DFT results

## regular O atom (as a self-trapping site) near the interface of amorphous HfO2 on amorphous SiO2, 0.3 Å into the amorphous HfO2 from interface 1, at a site bonded to 1 Hf + 1 Si
HISS results
remark: one site in one model; shallow levels aren't counted
stable charge across the gap of amorphous HfO2: 0.00 e